Simulation summary

1. A15 V3Ir (space group Pm-3n), (211) surface plane: r2SCAN+rVV10 surface energy 3.74 J m⁻²